First-principles data

[harmonic transition-state theory on r2SCAN+rVV10//rev-vdW-DF2] reaction MoHCp2* → MoH(Cp)* + (Cp)* on Mo(321) (remark: the same calculation in rev-vdW-DF2 missed its lab check on barriers): 200 °C forward rate constant, log10(k/s⁻¹) = 10.6, 300 °C forward rate constant, log10(k/s⁻¹) = 11.0, 400 °C forward rate constant, log10(k/s⁻¹) = 11.3, log10 of the backward rate constant in site⁻¹ s⁻¹ at 300 °C and unit coverages = 4.4
[harmonic transition-state theory on RPBE//rev-vdW-DF2] elementary step CHOH* + * → COH* + H* on Ru(101̄5): 200 °C forward rate constant, log10(k/s⁻¹) = 10.3, 300 °C forward rate constant, log10(k/s⁻¹) = 10.8, 400 °C forward rate constant, log10(k/s⁻¹) = 11.2, log10 of the backward rate constant in site⁻¹ s⁻¹ at 300 °C and unit coverages = 6.6